Simulation summary

We ran DFT (PBEsol) on tetragonal Pt₅InGe [P4/mmm] and found that its elastic modulus C33 is 291.6 GPa, its elastic modulus C44 is 81.54 GPa, its ν_VRH is 0.349, its vL (polycrystal) is 4.296 km/s, its polycrystalline shear wave velocity is 2.070 km/s and its θD from elastic constants is 274.3 K. We ran EAM (force field) on monoclinic Zr₂CoNi [P2₁/m] (+1% biaxial strain parallel to (001)) (remark: doubtful: it relaxed to a cell whose proportions differ from the given one's by over 8%) and found that its energy difference ΔE with respect to the unstrained lattice is 1.104 meV/atom and its average in-plane stress (σxx + σyy)/2 (tensile > 0) is 1.120 GPa. We ran DFT (PBEsol) on Bi2O2Se [I4/mmm] and found that its calculated band gap is 0.4 eV. We ran r2SCAN meta-GGA on monoclinic Ba₂CN₂BrI [Cm] (under 3 GPa) and found that its total (electronic + ionic) dielectric constant is 8. We ran PET-OMat-S (machine-learned potential) on monoclinic ReCr₅ [P2/m] and found that its V/N is 12 Å³ per atom. When Li2GaAlSe4 [I-42m] is calculated with MACE-MPA-0 (machine-learned potential), the shear modulus (VRH average) is 18.71 GPa, the Young's modulus E in the Hill approximation is 47.82 GPa, the elastic modulus C11 is 55.31 GPa, the elastic modulus C12 is 36.23 GPa, the elastic modulus C13 is 23.52 GPa and the elastic modulus C33 is 49.30 GPa. When monoclinic Fr₂Ga₂P₂O [C2/m] is calculated with DFT (PBEsol) (remark: without LO-TO splitting), the top zone-centre optical mode is 623 cm⁻¹. When AlB2-type titanium diboride ((101̄0)-plane biaxial strain: +2.4%, cell clamped out of plane) is calculated with r2SCAN-L, the DOS near EF (about ±0.2 eV) is 0.149 states/eV per atom, the energy difference ΔE with respect to the unstrained lattice is 18.31 meV/atom and the average in-plane stress (σxx + σyy)/2 (tensile > 0) is 14.10 GPa. When BeCu2Br4 [I-42m] is calculated with GFN1-xTB (tight binding), the hole effective mass (harmonic mean over directions) is 2.763 mₑ, the shear modulus (VRH average) is 10.26 GPa, the Young's modulus E in the Hill approximation is 27.15 GPa, the elastic modulus C11 is 31.82 GPa and the elastic modulus C12 is 18.19 GPa. We ran rev-vdW-DF2 on orthorhombic WMo₂ [Fmmm] and found that its calculated band gap is 0.0 eV. When tetragonal TaZn₂Si [P4/mmm] is calculated with HSE06 hybrid DFT (remark: without LO-TO splitting), the top zone-centre optical mode is 288 cm⁻¹. We ran r2SCAN+SOC on trigonal B₃PAsSb [P3m1] and found that its calculated band gap is 0.5 eV.